compound  case  theory  remark  smallest-magnitude principal value of the ⁶⁷Zn hyperfine tensor [MHz]  intermediate-magnitude principal value of the ⁶⁷Zn hyperfine tensor [MHz]  ⁶⁷Zn HFC tensor eigenvalue of greatest magnitude [MHz]
ZnO  point defect Cu_Zn, charge 0, spin 1/2, about Cs symmetry, nucleus: Zn with 4 O at 1.97 to 1.98 Å, 3.22 Å from the atom with the most spin, mean of 2 alike  HSE06 hybrid DFT  its structure isn't quite that of the measured centre; the isotropic part lacks core polarization  0.14  0.47  1.29